Simulation summary

| formula | space group | system | method | net spin moment of the cell [μB] | largest spin moment on one atom [μB] |
|---|---|---|---|---|---|
| Sr2SnO4 | Cmce, no. 64 | substitutional gallium impurity at the tin site, 1 in 4 | r2SCAN+rVV10 | 1 | 0.216 |
| La3SO3 | R-3, no. 148 | neutral copper in an interstitial position, 28-atom cell | DFT (r2SCAN) | 1 | 0.208 |
| Na3InCl6 | R-3, no. 148 | neutral missing chlorine atom, 30-atom cell | DFT (r2SCAN) | 1.002 | 0.353 |
| SrHfO3 | R-3c, no. 167 | substitutional vanadium impurity at the hafnium site, 1 in 6 | MS-PBEl | 1 | 0.954 |